Simulation summary

a shorted capacitor of polar (Pca21) Hf0.5Zr0.5O2 (001) on Ti-ended TiN(111) and under Ir(111), 8 cation planes thick, ordered alloy, rock-salt TiN and fcc Ir strained to fit the film, abrupt single-domain model, polarization counted from cubic fluorite, polarized away from the top interface; RPBE on r2SCAN+rVV10 geometries (remark: not checked against measurements; the top electrode is strained by up to 6.9%; the film became distorted at an interface); E$_z$ in the film (+z along the out-of-plane polarization) -8.3 MV/cm